| crystal | system | method | ionization energy [eV] |
|---|---|---|---|
| (0001)-oriented β-CoO2H surface | without spin polarization | DFT-r2SCAN | 4.19 |